Simulation summary

Within HSE, KHgF4 (I4/mcm) is found to have a computed least direct gap of 2.39 eV and a computed band gap with spin-orbit coupling of 2.30 eV.